Computed values

* sudburyite (palladium antimonide), r2SCAN-relaxed structure: LAK specific Sharvin conductance, (0001) plane 0.773 ×10¹⁵ S/m², specific Sharvin conductance, (101̄0) plane 0.706 ×10¹⁵ S/m², specific Sharvin conductance, (112̄0) plane 0.729 ×10¹⁵ S/m², specific Sharvin conductance, (101̄1) plane 0.716 ×10¹⁵ S/m²
* Pt₂Al₃ (space group P3̄m1), off-center substitutional C at the Al site, 2d Wyckoff site of Al: PBEsol + defect scattering theory (remark: not checked against measurements) average residual resistivity per at.% over crystal directions, dilute limit 17.7 μΩ cm per at.%
* F on O's site in amorphous InGaZnO4 of low density (5.24 g/cm³), at an O site originally bonded to Ga at 1.81 Å, Ga at 1.86 Å, Zn at 2.00 Å, Fermi level at the conduction band minimum, against ½F2 and ½O2: HISS (remark: a learned potential made the glass; not checked against measurements; one site in one model) energy of formation for charge state +1 -0.67 eV, energy of formation for charge state -1 -0.04 eV
* a-HfO₂ surface, F surface density 6.7 nm⁻², reaction Hf* + 4 F* + 2 Zn(C2H5)2(g) → Hf vacancy + HfF2(C2H5)2(g) + 2 ZnF(C2H5)(g) at a top Hf atom (originally bonded to 5 F and 1 O), 1.19 nm² surface cell: rev-vdW-DF2//r2SCAN+rVV10 (remark: r2SCAN+rVV10 missed its lab check on which materials etch; one patch of a glass that a learned potential made; the surface is metastable, as it has a lower form) net reaction energy per atom removed 5.59 eV
* zinc oxide (space group P6₃mc), wurtzite, uniaxial tension along [101̄0], all other stress components relaxed: r²SCAN (remark: not checked against measurements) engineering strain corresponding to the ideal tensile strength 14.5 %
* gas-phase dissociative electron attachment e⁻ + nHexNH2 → CH3CH2CH2CH2CH2CH2NH + H⁻, parent molecule: hexylamine: PBE0-D3(BJ)//ωB97X-D3(BJ) (remark: not checked against measurements) thermodynamic threshold (T = 0 K) 3.48 eV
* free pair of neutral xenon and tungsten atoms, lowest-lying state found, measured from the free-atom dissociation limit: scalar-relativistic ωB97M-V (remark: not checked against measurements) interaction potential at an internuclear distance of 0.9 Å 499.1 eV, interaction potential at an internuclear distance of 1 Å 322.0 eV, interaction potential at an internuclear distance of 1.1 Å 211.6 eV
* SiF₂I₂* → SiF₂I* + I* on Co/Si-terminated CoSi(100): harmonic transition-state theory on rev-vdW-DF2 (remark: this method missed its lab check on barriers) decadic logarithm of the forward rate coefficient in s⁻¹ at 200 °C 11.7, decadic logarithm of the forward rate coefficient in s⁻¹ at 300 °C 11.9, decadic logarithm of the forward rate coefficient in s⁻¹ at 400 °C 12.0, log10 of the backward rate constant in site⁻¹ s⁻¹ at 300 °C and unit coverages -2.0, log10 of the reactive sticking coefficient at 300 °C 0.0
* CuAl2 (space group I4/mcm), Ag on Al's site, rich limits set by the pure elements or spontaneous vacancies, ignoring other compounds: PBEsol on r2SCAN geometries (remark: not checked against measurements) E_sol(Ag), Cu-rich, μ_Ag = E_bulk(Ag) 0.29 eV, E_sol(Ag), Al-rich, μ_Ag = E_bulk(Ag) 0.55 eV
* Br⁻ formation from gaseous GeBr₄ by electron-induced ion-pair dissociation, leaving GeBr₃⁺: CCSD(T)//ωB97X-D3(BJ) (remark: not checked against measurements) thermodynamic threshold (T = 0 K) 7.89 eV
* the aqueous equilibrium [MoO2(OH)2(H2O)] + C2H2O4 ⇌ [MoO2(C2O4)(H2O)2] + H2O, ligand, in any protonation state: oxalate: r2SCAN-D4/SMD//B3LYP-D4 with 12 explicit outer waters (remark: not checked against measurements, and ωB97M-V/SMD's mean absolute error on binding constants is 1.8 log units) log K at 25 °C 4.7
* AlMe2Cl adsorbed on bare anatase TiO2(001), molecularly adsorbed at 0.78 per nm²: r2SCAN+rVV10 (remark: not checked against measurements; the real surface's reconstruction is left out; counts from the monomer, though the vapour can be largely dimers; at best metastable, as a reacted form is lower in r2SCAN+rVV10) E_slab+ads − E_slab − E_ads,free -3.19 eV